DFT results

1. Ca2NCl (calcium nitride chloride) (R-3m): PBE+D3(BJ) theoretical direct band gap 2.404 eV